Computed values

crystal	space group	case	theory	remark	result
HfRhGe	P6̄2m	-	PW91	-	DOS within ~0.2 eV of EF 0.652 states/eV per atom
Ru₃Ir	P3̄m1	+2% biaxial (112̄0) strain at constant perpendicular cell length	r2SCAN	-	DOS within ~0.2 eV of EF 0.863 states/eV per atom; strain energy per atom 27.11 meV per atom; mean biaxial stress (tension positive) 15.26 GPa
Mo₂Ti₂Si₃Ge	Pm	under biaxial strain of -0.5% in the (001) plane	PBEsol	-	DOS within ~0.2 eV of EF 0.464 states/eV per atom; strain energy per atom 0.397 meV per atom; mean biaxial stress (tension positive) -0.973 GPa
Zr3Mg	Pm-3m	-	PBE	-	DOS within ~0.2 eV of EF 1.111 states/eV per atom; average electron speed at the Fermi level 2.200 10⁵ m/s; intraband plasma frequency ωp (isotropic average) 2.665 eV; orientationally averaged ρλ figure of merit 18.83 10⁻¹⁶ Ω m²
Zr₃SnS₈	-	ultrathin sheet	WC	-	DOS within ~0.2 eV of EF 0.072 states/eV per atom
AuGaSSe	R3m	same cell size and shape as AuSbSSe	PBE+D3(BJ)	-	DOS within ~0.2 eV of EF 0.372 states/eV per atom; average electron speed at the Fermi level 4.451 10⁵ m/s
TaAl	P4/mmm	ε_[001] = +1%, uniaxial	rSCAN	doubtful	DOS within ~0.2 eV of EF 0.361 states/eV per atom
Cu₃Co	Fm3̄m	-	r2SCAN	not the ground state	DOS within ~0.2 eV of EF 0.436 states/eV per atom; average electron speed at the Fermi level 7.586 10⁵ m/s; spin polarisation in the vicinity of the Fermi level -34.05 %; maximum local spin moment 1.940 μB
CdCoO2	P-4m2	-	PBEsol	not the ground state	DOS within ~0.2 eV of EF 0.500 states/eV per atom; average electron speed at the Fermi level 1.651 10⁵ m/s; spin polarisation in the vicinity of the Fermi level -90.58 %; maximum local spin moment 2.526 μB
Hg	P6/mmm	-0.8% uniaxial strain along [0001]	PBE+D3	doubtful	DOS within ~0.2 eV of EF 0.155 states/eV per atom
Nb3Mo3Al2	R32	-2% biaxial strain in the (0001) plane	PBE	-	DOS within ~0.2 eV of EF 0.954 states/eV per atom; strain energy per atom 12.39 meV per atom; mean biaxial stress (tension positive) -6.121 GPa
Hf2Zn	I4/mmm	-	PBEsol	-	DOS within ~0.2 eV of EF 0.747 states/eV per atom; average electron speed at the Fermi level 3.910 10⁵ m/s
AgAl	P6̄m2	+2% biaxial (0001) strain at constant perpendicular cell length	PBEsol	-	DOS within ~0.2 eV of EF 0.262 states/eV per atom; average electron speed at the Fermi level 9.780 10⁵ m/s; strain energy per atom 8.508 meV per atom; mean biaxial stress (tension positive) 3.901 GPa
Rb₂Zn₃GeAs₄	C222	-	MS2	doubtful	DOS within ~0.2 eV of EF 0.097 states/eV per atom
BaYAs	I4/mmm	-2% biaxial strain in the (110) plane	PBEsol	-	DOS within ~0.2 eV of EF 1.015 states/eV per atom
In₂TeP	Imma	-	PBEsol	-	DOS within ~0.2 eV of EF 0.237 states/eV per atom